Computed values

When orthorhombic IrTi3O (space group Cmcm, no. 63) is calculated with DFT-PBEsol, the density of states within about 0.4 eV of the Fermi level is 0.674 states/eV per atom. When Mg_In (next to 12 In) in cubic ordered In0.875Al0.125 (space group Fm-3m, no. 225) (1 in 28) is calculated with BLYP (remark: doubtful), the density of states within about 0.4 eV of the Fermi level is 0.561 states/eV per atom. When Pt_Pd in A15 PdTi3 (1 in 8) is calculated with DFT-HSE06, the density of states within about 0.4 eV of the Fermi level is 0.877 states/eV per atom. When cubic AuRhNb6 (space group Pm-3, no. 200) is calculated with DFT-r2SCAN, the density of states within about 0.4 eV of the Fermi level is 0.964 states/eV per atom. We ran DFT-PBEsol on monoclinic Au6Ni2PdAgSr2 (space group C2, no. 5) (remark: doubtful) and found that its density of states within about 0.4 eV of the Fermi level is 0.470 states/eV per atom and its energy of mixing from Sr2AgPdAu8 and Sr2AgPdNi8 in the P-6m2 structure is -17.67 meV/atom. We ran DFT-HSE06 on Pd substituting for Ru in NdRu4Sb12 (space group Im-3) (25% Pd) and found that its density of states within about 0.4 eV of the Fermi level is 0.109 states/eV per atom, its spin polarisation near the Fermi level is 50.59 %, its net spin moment of the cell is 3.998 μB and its largest spin moment on one atom is 3.855 μB. When Al_Nb in δ′-NbN (space group P63/mmc, no. 194) (1 in 18) is calculated with LDA (VWN), the density of states within about 0.4 eV of the Fermi level is 0.260 states/eV per atom. We ran HSE12s on orthorhombic Fe5BrO8 (space group Pmm2, no. 25) (far pair) (remark: doubtful: the run may have ended in a false, metastable or unconverged electronic or spin state) and found that its density of states within about 0.4 eV of the Fermi level is 0.002 states/eV per atom and its net spin moment of the cell is 34 μB. When a neutral Mo vacancy in Sc2MoGa5 (space group I4mm) (32-atom cell) is calculated with DFT-PBEsol, the density of states within about 0.4 eV of the Fermi level is 0.440 states/eV per atom. When a neutral C interstitial in MgY3Sc3Se8 (space group R-3m) (30-atom cell) is calculated with TM, the density of states within about 0.4 eV of the Fermi level is 0.296 states/eV per atom. When Au_Zn[0] (site 3 of 4) in monoclinic Zn8AuMg3 (space group Cm, no. 8) (36-atom cell) is calculated with r²SCAN-L, the density of states within about 0.4 eV of the Fermi level is 0.237 states/eV per atom. We ran r²SCAN+SOC on Bi substituting for Al in B2 PdAl (space group Pm-3m) (1 in 16) and found that its density of states within about 0.4 eV of the Fermi level is 0.312 states/eV per atom. We ran AM05 on Ti4C3Ge MAX phase and found that its density of states within about 0.4 eV of the Fermi level is 0.280 states/eV per atom. We ran DFT-HSE06 on Ti_Cr[0] (next to 3 C and 3 N) in trigonal Cr2Ti4C3N3 (space group P3m1, no. 156) (48-atom cell) and found that its density of states within about 0.4 eV of the Fermi level is 0.140 states/eV per atom, its spin polarisation near the Fermi level is -43.29 %, its net spin moment of the cell is 16.72 μB and its largest spin moment on one atom is 2.532 μB. We ran HISS on Ag_Pd in δ-Al3Pd2 (space group P-3m1, no. 164) (1 in 18) and found that its density of states within about 0.4 eV of the Fermi level is 0.193 states/eV per atom. When Ti substituting for Ca in Ca2PtNi3 (space group R-3m) (1 in 8) is calculated with DFT-r2SCAN, the density of states within about 0.4 eV of the Fermi level is 0.790 states/eV per atom.